First-principles data

melt-quenched amorphous InGaZnO4 (quench rate 270 K/ps), In atom (neighbours O at 2.02, 2.10, 2.12, 2.14 and 2.43 Å; nearest metal Zn at 2.89 Å; 2.45 Å from the defect) at an O vacancy (charge +2; the missing O was bonded to 2 In and 1 Zn; nearest metals Zn at 2.0 Å, In at 2.5 Å, In at 2.6 Å, Zn at 2.8 Å and Zn at 3.0 Å) / LAK on r²SCAN geometries (remark: such values missed their lab check, which had only other elements; a learned potential made the glass; includes a lasting rearrangement of the glass) / quadrupole coupling C_Q of ¹¹⁵In -131 MHz / field-gradient asymmetry η 0.74